{"formula": "AgAu5Sn4Sb4", "sg": "P-1, No. 2", "xc": "DFT-PBEsol", "average distance d_avg from Ag to the 7 nearest atoms [angstrom]": 2.841}